Computed values

Formula  Symmetry  Case  Method  Remark  C_Q(¹²¹Sb) [MHz]  Voronoi atomic spin population ρ [electrons]
C  Fd3̄m  substitutional antimony impurity, charge 0, spin 1/2, about C3v symmetry, nucleus: Sb with 7 C at 1.87 to 2.58 Å, part of the defect and with the most spin  DD-PBE0 on HSE06 geometries  the cell is far too small for this state  43.0  0.052